{"compound": "Cr6GaP", "space_group": "Pm-3, cubic", "method": "DFT (PBEsol)", "wavenumber of the lowest-lying optical phonon at the Brillouin zone centre (negative if imaginary) [cm^-1]": 184.6}
{"compound": "C8H10N2O3", "space_group": "Cc, monoclinic", "system": "P = 4 GPa", "method": "rVV10", "wavenumber of the lowest-lying optical phonon at the Brillouin zone centre (negative if imaginary) [cm^-1]": 73.90}
{"compound": "Ag2In5", "space_group": "C2/m, monoclinic", "method": "SevenNet-0 (machine-learned potential)", "remark": "doubtful: it relaxed to a cell whose proportions differ from the given one's by over 8%", "wavenumber of the lowest-lying optical phonon at the Brillouin zone centre (negative if imaginary) [cm^-1]": 11.00}
{"compound": "LiNbRuPb", "space_group": "F-43m, cubic", "method": "DFT (LDA)", "wavenumber of the lowest-lying optical phonon at the Brillouin zone centre (negative if imaginary) [cm^-1]": 159.8}
{"compound": "LiNbRuSi", "space_group": "F-43m, cubic", "method": "PET-OMat-S (machine-learned potential)", "wavenumber of the lowest-lying optical phonon at the Brillouin zone centre (negative if imaginary) [cm^-1]": 242.2}
{"compound": "Sc4RuNi2Zn", "space_group": "R-3m", "method": "DFT (PBEsol)", "wavenumber of the lowest-lying optical phonon at the Brillouin zone centre (negative if imaginary) [cm^-1]": 92.92}
{"compound": "TaVCN", "space_group": "R-3m, rhombohedral", "method": "SevenNet-0 (machine-learned potential)", "wavenumber of the lowest-lying optical phonon at the Brillouin zone centre (negative if imaginary) [cm^-1]": 44.08}
{"compound": "Ba4PtLi", "space_group": "C2/m, monoclinic", "method": "PET-OMat-S (machine-learned potential)", "wavenumber of the lowest-lying optical phonon at the Brillouin zone centre (negative if imaginary) [cm^-1]": 29.24}